Computed values

Task: estimate the LDA result for monoclinic PbSnGe$_{2}$Se$_{4}$ (Pm) (remark: doubtful: the gap is so narrow that the bands may be inverted).
Answer: electron effective mass 0.21 m0

Task: estimate the r2SCAN result for CsPbICl2 (P4/mmm).
Answer: electron effective mass 0.20 m0

Q: What does PBE+D3(BJ) give for monoclinic Mo$_{3}$S$_{5}$Se (Cm) (remark: doubtful)?
A: The electron effective mass is 0.60 m0.

Task: estimate the PBEsol result for monoclinic ZnMgSi$_{2}$O$_{6}$ (C2/c).
Answer: electron effective mass 0.45 m0

Q: What does PBEsol+U give for PbGeTi2O6 (I4mm)?
A: The electron effective mass is 0.38 m0.

Task: estimate the LDA result for a freestanding sheet of rhombohedral BiSbTe$_{3}$ (R3m) (3-layer slab).
Answer: electron effective mass 0.08 m0

Q: What does LDA give for a freestanding sheet of monoclinic HfS$_{3}$ (P2$_{1}$/m) (2-layer slab)?
A: The electron effective mass is 0.41 m0.

Q: What does PBE+D3(BJ) give for monoclinic ZrHf$_{2}$S$_{6}$ (C2/m) (remark: doubtful)?
A: The electron effective mass is 0.58 m0.

Q: What does LDA give for tetragonal Sn$_{3}$MgO$_{4}$ (I4mm)?
A: The electron effective mass is 0.31 m0.

Q: What does r2SCAN give for Zn3CdGe2Si2O12 (P1)?
A: The electron effective mass is 0.28 m0.

Q: What does revPBE give for tetragonal SnZrHf$_{2}$O$_{8}$ (I$\bar{4}$2m)?
A: The electron effective mass is 0.93 m0.

Task: estimate the r2SCAN result for monoclinic Sn$_{3}$S$_{2}$Se$_{4}$ (Cm).
Answer: electron effective mass 0.31 m0

Q: What does LDA give for rhombohedral WSSe (R3m)?
A: The electron effective mass is 0.51 m0.

Task: estimate the LDA result for trigonal Sc$_{2}$Ge$_{2}$S$_{5}$ (P$\bar{3}$m1).
Answer: electron effective mass 0.36 m0

Q: What does PBEsol give for orthorhombic ZnCd$_{3}$S$_{2}$Te$_{2}$ (Cmm2)?
A: The electron effective mass is 0.08 m0.

Task: estimate the PBE result for rhombohedral Zr$_{3}$HfLa$_{4}$O$_{14}$ (R$\bar{3}$m).
Answer: electron effective mass 1.08 m0